Simulation summary

Task: estimate the LDA result for bismuth at the sulfur position (Bi_S) (site 2 of 3) in monoclinic TiS₃ (P2₁/m, no. 11) (1 in 24) (remark: doubtful).
Answer: net spin moment of the cell 0.386 μB and largest spin moment on one atom 0.052 μB

Task: estimate the PBEsol+D3(BJ) result for a neutral indium vacancy defect (Vac_In) (next to 3 As and 1 P) in monoclinic In₂Ga₂PAs₃ (Pm, no. 6) (32-atom cell) (remark: doubtful).
Answer: net spin moment of the cell 0.000 μB and largest spin moment on one atom 0.001 μB

Q: What does r²SCAN give for Ni substituting for Cu in BaCuPS4 (I-4) (1 in 4)?
A: The net spin moment of the cell is 1 μB and the largest spin moment on one atom is 0.785 μB.

Task: estimate the r²SCAN result for B substituting for Si (site 2 of 3) in TiSi3O8 (P3) (1 in 9).
Answer: net spin moment of the cell 1 μB and largest spin moment on one atom 0.189 μB

Q: What does r²SCAN give for a neutral yttrium vacancy defect (Vac_Y) (site 1 of 2) in monoclinic NaY₂AgSe₄ (P2/m, no. 10) (32-atom cell)?
A: The net spin moment of the cell is 0.957 μB and the largest spin moment on one atom is 0.154 μB.

Q: What does LDA give for a neutral bromine vacancy defect (Vac_Br) (3-fold site) in triclinic KAuBr₆ (P-1, no. 2) (32-atom cell)?
A: The net spin moment of the cell is 1 μB and the largest spin moment on one atom is 0.285 μB.

Q: What does LDA give for phosphorus at the sulfur position (P_S) (next to 2 S) in monoclinic NaTlS₃ (Cm, no. 8) (1 in 18)?
A: The net spin moment of the cell is 1 μB and the largest spin moment on one atom is 0.495 μB.

Q: What does TASK give for gallium at the magnesium position (Ga_Mg) in tetragonal MgNi₂O₄ (I4₁/amd, no. 141) (1 in 4)?
A: The net spin moment of the cell is 9 μB and the largest spin moment on one atom is 1.042 μB.

Task: estimate the GGA-PBEsol result for a neutral molybdenum vacancy defect (Vac_Mo) in orthorhombic CuMoO₄ (Cmcm, no. 63) (36-atom cell) (remark: doubtful: the cell isn't fully relaxed).
Answer: net spin moment of the cell 8.089 μB and largest spin moment on one atom 0.660 μB

Q: What does GGA-PBEsol give for lithium at the magnesium position (Li_Mg) (site 1 of 3) in monoclinic ordered Mg₀.₇₅Zn₀.₂₅O (Cm, no. 8) (1 in 12)?
A: The net spin moment of the cell is 0.963 μB and the largest spin moment on one atom is 0.143 μB.

Q: What does LDA give for carbon at the oxygen position (C_O) in scheelite-type ZrSiO₄ (1 in 16)?
A: The net spin moment of the cell is 2 μB and the largest spin moment on one atom is 0.714 μB.

Task: estimate the DD-RSH-CAM result for arsenic at the selenium position (As_Se) (site 1 of 3) in trigonal MoSSe (P3m1, no. 156) (8.33% As) (remark: doubtful).
Answer: net spin moment of the cell 0.002 μB and largest spin moment on one atom 0.006 μB

Task: estimate the LDA result for As substituting for Ge (site 4 of 5) in SnGe5 (P63mc) (1 in 40) (remark: doubtful).
Answer: net spin moment of the cell 0.314 μB and largest spin moment on one atom 0.032 μB

Q: What does r2SCAN0 give for a neutral Ti interstitial in YTiSi2O7 (C2) (33-atom cell)?
A: The net spin moment of the cell is 5 μB.

Q: What does r²SCAN give for a neutral platinum-on-cobalt antisite defect (Pt_Co) in tetragonal CoPt₆Sn (P4/mmm, no. 123) (32-atom cell) (remark: doubtful)?
A: The net spin moment of the cell is 2.394 μB.

Q: What does HISS give for a neutral Cl interstitial in RbCrCl3 (P-1) (30-atom cell) (remark: not the ground state)?
A: The net spin moment of the cell is 23 μB and the largest spin moment on one atom is 3.609 μB.